Calculated properties

* neptunium boride NpB6 (space group P4/mmm, tetragonal): PBEsol+SOC largest spin moment on one atom 3.357 μB, largest orbital moment on one atom, in size 2.842 μB
* scandium vanadium iron oxide Sc2VFeO6 (space group P21/c, monoclinic): DFT (PBEsol) (remark: doubtful) energy of formation -2.71 eV/atom